{"compound": "O vacancy decorated with NH near the interface of amorphous Al₂O₃ on amorphous InGaZnO₄", "system": "at a depth of 0.4 Å in amorphous Al₂O₃ from interface 2", "method": "r²SCAN", "remark": "one site in one model; includes a wider rearrangement of the stack; an unsure charge correction; a lower structure may be missing; not checked against measurements", "binding energy with respect to the gas-phase NH radical (positive when bound) for a Fermi level in the middle of the amorphous InGaZnO₄ band gap [eV]": 2.25, "binding energy relative to an isolated NH radical (positive if bound) with the Fermi level at the conduction band minimum of amorphous InGaZnO₄ [eV]": 3.76}
{"compound": "CoSi2", "space_group": "Fm-3m", "system": "free-standing 3.99 nm thick (111) film, 39 atomic layers, both faces Si-terminated and cut 0.77 Å above the next Co layer, 300 K, current along [1-21]", "method": "RPBE on rescaled r2SCAN geometries", "remark": "not checked against measurements", "conductance per unit width in the ballistic limit (Fermi energy shifted by -0.2 eV) [G₀/nm]": 41.3, "conductance per unit width in the ballistic limit (Fermi energy shifted by -0.1 eV) [G₀/nm]": 39.2, "conductance per unit width in the ballistic limit (Fermi energy shifted by +0.1 eV) [G₀/nm]": 36.3, "conductance per unit width in the ballistic limit (Fermi energy shifted by +0.2 eV) [G₀/nm]": 33.7}
{"compound": "Σ13 (320)[001] symmetric tilt grain boundary in diamond-cubic Ge", "method": "r²SCAN", "remark": "from thin grains and few k-points, so it can be tenths of an eV off", "energy of the highest occupied state relative to the bulk valence-band top [eV]": -0.01, "lowest unoccupied level measured from the bulk CBM [eV]": -0.22}
{"compound": "methylated a-SiO₂ representing SiOCH, with surface densities of 2.8 nm⁻² for Si-CH₃ and 1.4 nm⁻² for OH", "system": "reaction OH* + nPrCOOH → C4H7O2* + H2O (nPrCOOH = butanoic acid), cell footprint 1.45 nm²", "method": "r2SCAN+rVV10", "remark": "one patch of a glass that a learned potential made; the slab may have a lower form", "r(Si–O) for the bond formed, product structure [Å]": 1.66}